Computed values

We ran PBEsol on HSE06 geometries on a carbon–gallium defect pair (C_O–Ga_Al) in corundum (aluminum(III) oxide) (charge -1, spin 1/2, about C1 symmetry, nucleus: Al with 5 O at 1.87 to 2.08 Å and 1 C at 1.97 Å, 1.97 Å from the atom with the most spin) (remark: the isotropic part lacks core polarization) and found that its isotropic ²⁷Al hyperfine coupling a is 80.2 MHz and its axial ²⁷Al hyperfine coupling b (A∥ = a + 2b) is 7.65 MHz.

When the Sb primary knock-on atom (PKA) in aluminium antimonide (space group F-43m, cubic) (one 24.8 eV recoil event along [-0.08 -1 -0.75] in a 144-atom cell at 0 K, 4-fold coordinated by Al, launched 33° from the vector to a bonded neighbour, initial line of flight passing 0.7 Å from the Sb atom 4.3 Å ahead) is calculated with r2SCAN molecular dynamics, the potential energy over the perfect crystal's (at 863.75 fs) is 12.67 eV, the potential energy over the perfect crystal's (at 1291.5 fs) is 10.02 eV and the potential energy over the perfect crystal's (at 1936.32 fs) is 7.18 eV.

We ran optB86b-vdW on 4-layer GaS with stacking sequence AbbA-BccB-AbbA-BccB (anion positions in capital letters, lowest atomic plane first) (remark: not checked against measurements; this method probably binds layers somewhat too strongly) and found that its interlayer binding energy (per interface) is 19.26 meV/Å².

When an O atom (neighbours In at 2.07 Å (which has 3 O), Zn at 2.20 Å (4 O), In at 2.21 Å (6 O), In at 2.21 Å (6 O); 3.89 Å from the defect) at an O vacancy holding one H (charge 0; as H on metal; the missing O was bonded to 3 In; nearest metals In at 2.1 Å, In at 2.2 Å, In at 2.8 Å, In at 2.9 Å and In at 3.5 Å) in amorphous In-Zn oxide (In:Zn = 2:1) is calculated with HSE06 on r2SCAN geometries (remark: a learned potential made the glass; the structure isn't a minimum in HSE06; this form is never the stable one in HSE06), the net s spin on the atom (in its PAW sphere) is 0.006 electrons and the net p spin on the atom (in its PAW sphere) is 0.077 electrons.

When a surface Ir atom (bonded to 9 Ir, and to Cl and Si of the adsorbate; 0.1 Å above the adsorbate-free surface's top heavy atom) beside intact adsorbed SiCl2 on bare Ir(111) (coverage 0.98 per nm²) is calculated with r2SCAN+rVV10 (remark: at best metastable, as a reacted form is lower), the shortest bond length Ir-Ir is 2.69 Å, the longest bond length Ir-Ir is 2.81 Å, the bond length Ir-Cl (to the adsorbate) is 2.55 Å and the bond length Ir-Si (to the adsorbate) is 2.89 Å.

We ran LAK with a full core hole on r2SCAN geometries on an O atom (neighbours Ga at 1.82 Å (which has 4 O), Ga at 1.85 Å (5 O), Zn at 1.94 Å (4 O)) in non-crystalline In–Ga–Zn oxide with [In]:[Ga]:[Zn] = 2:3:1 (non-defective cell, melt-quench realization 3, spectrum broadened by 1 eV, photon energies calibrated using the experimental ZnO peak) (remark: not checked against measurements; a learned potential made the glass) and found that its peak cross-section of the O K-edge absorption (1st of 2 peaks) is 1.21 Mb and its peak cross-section of the O K-edge absorption (2nd of 2 peaks) is 0.41 Mb.

When the gas-phase oxidative addition of H2O to RhH(PF3)3 to form RhH2(OH)(PF3)3 is calculated with transition-state theory with Eckart tunneling on PBE0-D3(BJ)//ωB97X-D3(BJ) (remark: the same calculation in ωB97M-V missed its lab check on rates; may be far slower at low pressure), the log10 of the rate constant in cm³ molecule⁻¹ s⁻¹ (100 °C, high-pressure limit) is -32.1, the log10 of the rate constant in cm³ molecule⁻¹ s⁻¹ (200 °C, high-pressure limit) is -28.2, the log10 of the rate constant in cm³ molecule⁻¹ s⁻¹ (300 °C, high-pressure limit) is -25.7 and the log10 of the rate constant in cm³ molecule⁻¹ s⁻¹ (400 °C, high-pressure limit) is -23.8.

We ran r2SCAN+rVV10 on the reaction Ta-O-H* + InMe3 → Ta-O-InMe2* + CH4 (next cycle's ligand exchange; following O-H* + TaCl5 → O-TaCl4* + HCl and then O-TaCl4* + H2O → O-TaCl3(OH)* + HCl and then O-TaCl3(OH)* + H2O → O-TaCl2(OH)2* + HCl and then O-TaCl2(OH)2* + H2O → O-TaCl(OH)3* + HCl and then O-TaCl(OH)3* + H2O → O-Ta(OH)4* + HCl; the grafted Ta is bonded to one O and one OH of the surface) on (101) face of α-cristobalite (SiO2) bearing 4.9 single silanols (≡Si–OH) per square nanometre (A_cell = 1.63 nm²) and found that its change in the cell's outward dipole (after the step, with any gaseous product gone, from the surface before the step) is 0.11 e Å.